First-principles data

monoclinic HfO2 (space group P21/c), C on O's site, charge -1, spin 1/2, on the O site with 4 Hf at a mean 2.20 Å, about C1 symmetry, nucleus: Hf with 6 O at 2.05 to 2.29 Å and 1 C at 2.18 Å, 2.18 Å from the atom with the most spin by DD-PBE0 on HSE06 geometries (remark: this charge is never the stable one; the isotropic part lacks core polarization) => isotropic ¹⁷⁷Hf hyperfine coupling a 36.3 MHz, axial ¹⁷⁷Hf hyperfine coupling b (A∥ = a + 2b) 5.34 MHz